First-principles data

Crystal; Symmetry; System; Method; Lowest optical phonon at the zone centre (negative if imaginary) [cm⁻¹]
hexagonal BN; P-6m2; +3% [11-20] uniaxial strain; LDA; 51.04
cuprite Cu2O; -; -; revPBE+D3; -38.37